DFT results

At the r2SCAN meta-GGA level, the V_Ru–N complex in Ru2Al3 intermetallic (I4/mmm) (nitrogen with 5 Al in its first coordination shell) (remark: not checked against measurements) shows an interstitial N–vacancy binding energy without zero-point correction (positive = attractive) of 1.11 eV and a binding energy Eb between the vacancy and the N interstitial (zero-point vibrations included, positive if binding is favourable) of 1.12 eV.
According to PBEsol on rescaled r²SCAN geometries, the V_Al–N complex in IrAl intermetallic (Pm-3m) (N coordination: 3 Al + 2 Ir) (remark: not checked against measurements; the real crystal is probably full of vacancies, unlike this ideal one) has an interstitial N–vacancy binding energy without zero-point correction (positive = attractive) of 0.10 eV and an energy released when the vacancy captures an interstitial N atom (positive if exothermic, with r²SCAN zero-point correction) of 0.09 eV.
At the PBEsol on rescaled r²SCAN geometries level, N trapped at a vacancy in Ir (Fm-3m) (N next to 3 Ir) (remark: not checked against measurements) shows an interstitial N–vacancy binding energy without zero-point correction (positive = attractive) of 0.99 eV and an energy released when the vacancy captures an interstitial N atom (positive if exothermic, with r²SCAN zero-point correction) of 1.03 eV.
At the RPBE on rescaled r²SCAN geometries level, vacancy-trapped nitrogen in Ru (P63/mmc) (nitrogen with 3 Ru in its first coordination shell) (remark: not checked against measurements) shows an interstitial N–vacancy binding energy without zero-point correction (positive = attractive) of 1.17 eV and an energy released when the vacancy captures an interstitial N atom (positive if exothermic, with r²SCAN zero-point correction) of 1.18 eV.
At the r²SCAN+rVV10 on rescaled r²SCAN geometries level, vacancy-trapped nitrogen in Mo (Im-3m) (nitrogen with 5 Mo in its first coordination shell) (remark: not checked against measurements) shows an interstitial N–vacancy binding energy without zero-point correction (positive = attractive) of 2.05 eV and an energy released when the vacancy captures an interstitial N atom (positive if exothermic, with r²SCAN zero-point correction) of 2.05 eV.
According to r2SCAN meta-GGA, the V_Si–N complex in iridium silicide (IrSi) (Pnma) (N coordination: 4 Ir, host Ir off-site) (remark: not checked against measurements) has an interstitial N–vacancy binding energy without zero-point correction (positive = attractive) of 1.01 eV and a binding energy Eb between the vacancy and the N interstitial (zero-point vibrations included, positive if binding is favourable) of 1.02 eV.